Calculated properties

With r2SCAN, we obtain for Ag2PdPbO4 (I-4m2) a DOS near E_F (about ±0.2 eV) of 0.401 states/eV per atom.

Calculations on Hg2Cd2SeSTe2 (Pmm2) with HSE06+D3(BJ) yield a calculated direct gap E_g,dir of 0.654 eV.